Calculated properties

protonolysis reaction W(OH)2Br3(g) + H2O(g) → W(OH)3Br2(g) + HBr(g) by ωB97X-D3(BJ) => length of the newly formed W–O bond in the first product 1.86 Å, Mayer's bond order for the new tungsten-oxygen bond in the first-listed product 1.22, charge on W in the first product from Hirshfeld population analysis 0.69 e, d(H–Br) of the new bond in the second product 1.42 Å, MBO(H–Br) for the new bond in the second product 0.99
HfZrO4 (space group Pc), W on Hf's site next to interstitial H, polar orthorhombic phase, Hf and Zr in alternate (001) planes, charge 0, spin 1/2, about C1 symmetry, nucleus: H with 1 W at 1.65 Å and 1 Zr at 2.39 Å, part of the defect, 1.65 Å from the atom with the most spin by DD-PBE0 on HSE06 geometries => isotropic ¹H HFCC a_iso -54.0 MHz, axial component b of the ¹H hyperfine tensor (with A∥ = a + 2b) 9.79 MHz, atomic spin population (Voronoi partitioning) -0.011 electrons
interstitial H near SiO2-covered polar faces of GaN, 4.8 Å into the GaN from interface 2, the N face, (000-1), of GaN against SiO2, bonded to 1 N at charge +1, bonded to 3 Ga at charge -1 by DFT-HSE06 (remark: one site in one model; this method missed its lab check; includes rebonding) => total mass-weighted displacement, +1/-1 8.7 amu^½ Å
4H-SiC (P63mc) doped with 7.6×10²⁰ cm⁻³ Te (1.56% of the C sublattice), periodic array of neutral dopants, site beside 4 Si (hexagonal), at the undoped r2SCAN lattice, second-lowest competing form, moved to the site beside 4 Si (quasi-cubic), site symmetry m by DFT-r2SCAN (remark: not checked against measurements) => energy relative to the preferred form with site symmetry m 0.22 eV, mean Te nearest-neighbour bond length 2.391 Å, minimum nearest-neighbour distance of Te 2.351 Å, maximum nearest-neighbour distance of Te 2.503 Å, magnitude of the Te off-centring from the lattice site 0.16 Å
the reaction Hf(N(CH3)2)3(Cp)* → Hf(N(CH3)2)3* + (Cp)* on Si-terminated HfSi(210) (axes b < c < a) by optB88-vdW//rev-vdW-DF2 (remark: this method puts whole depositions too far uphill) => ΔE_r (each adsorbed species calculated separately) -1.50 eV
amorphous Ga-Zn mixed oxide with a molar Ga-to-Zn ratio of 2:1, Ga atom (bonded to 4 O; 2.76 Å from the defect) at an O vacancy holding one H (charge +1; as H on metal; the missing O was bonded to 3 Ga; nearest metals Ga at 1.8 Å, Ga at 1.9 Å, Ga at 2.8 Å, Ga at 3.5 Å and Ga at 3.7 Å) by DFT-r2SCAN (remark: not checked against measurements; a learned potential made the glass; includes a lasting rearrangement of the glass; without the cell's charged background, about 0.2 eV higher per unit of positive charge; with the core hole its sign may differ) => initial-state Ga 1s core-level binding energy shift relative to the Ga average in the defect-free film 0.04 eV, Ga 1s binding energy shift in the initial-state approximation, relative to the same atom without the defect -0.03 eV
the aqueous equilibrium [Fe(C10H13N2O8)(H2O)] ⇌ [Fe(C10H12N2O8)(H2O)]⁻ + H⁺, ligand, in any protonation state: ethylenediaminetetraacetate by ωB97M-V/C-PCM//B3LYP-D4 with no outer waters and a literature proton hydration energy (remark: the same calculation in ωB97M-V/SMD missed its lab check) => acid dissociation constant (pKa) at 25 °C -5.4
β-gallia, Rh replacing Ga (RhGa), charge +1, spin 1/2, on the Ga site with 6 O at a mean 2.00 Å, about Cs symmetry, nucleus: Ga with 6 O at 1.92 to 2.10 Å, 3.08 Å from the atom with the most spin, mean of 2 alike by PBEsol on HSE06 geometries (remark: the isotropic part lacks core polarization) => gallium-69 contact hyperfine constant -11.2 MHz, ⁶⁹Ga anisotropic hyperfine parameter b (A∥ = a + 2b) 0.40 MHz